Fm-3m GeTe(110) on Ama2 Sr2SnS4(010), fit 2 was studied in r2SCAN+rVV10, where its ideal work of separation (W_sep) equals 0.445 J/m^2, its minimum distance across the interface d_min equals 2.54 angstrom and its interface dipole potential equals 0.755 eV.

Within r2SCAN+rVV10, Li(100) (Im-3m) on an Ir2Si(100) (Pnma) substrate is found to have an ideal work of separation (W_sep) of 3.34 J/m^2, a minimum distance across the interface d_min of 2.47 angstrom and a work function difference (Li minus Ir2Si) of -1.82 eV.

Co(0001) (P63/mmc) on a Sn(100) (I41/amd) substrate was studied in r2SCAN+rVV10, where its ideal work of separation (W_sep) equals 2.56 J/m^2, its minimum distance across the interface d_min equals 2.51 angstrom and its work function difference (Co minus Sn) equals 0.969 eV.

Within r2SCAN+rVV10, ZrO2(001) (P42/nmc) on a BaTiO3(100) (P4mm) substrate is found to have an ideal work of separation (W_sep) of 1.45 J/m^2, a minimum distance across the interface d_min of 1.92 angstrom and an interface dipole potential of 0.499 eV.

MoTe2(0001) (P63/mmc) on a HfO2(111) (Fm-3m) substrate, fit 2 was studied in r2SCAN+rVV10, where its ideal work of separation (W_sep) equals 0.342 J/m^2, its minimum distance across the interface d_min equals 3.22 angstrom and its interface dipole potential equals 0.0539 eV.

TiSi2(010) (Cmcm) on a Cu(100) (Fm-3m) substrate was studied in r2SCAN+rVV10, where its ideal work of separation (W_sep) equals 4.10 J/m^2, its minimum distance across the interface d_min equals 2.39 angstrom and its work function difference (TiSi2 minus Cu) equals -0.379 eV.

Within r2SCAN+rVV10, Cmcm Pd3Te2(010) on Fm-3m CaO(100) (remark: this method failed a lab check: work of separation) is found to have an ideal work of separation (W_sep) of 1.01 J/m^2.

AlAs(110) (F-43m) on a CuInS2(110) (I-42d) substrate was studied in r2SCAN+rVV10, where its ideal work of separation (W_sep) equals 1.69 J/m^2, its minimum distance across the interface d_min equals 2.29 angstrom and its interface dipole potential equals 0.0102 eV.